A vanadium-for-Ge substitution in post-perovskite magnesium metagermanate was studied in derived from HSE06, and from the study of a defect (r2SCAN, against HSE06's band edges), where its V acceptor level depth from the VBM or CBM, whichever is closer equals 1.40 eV.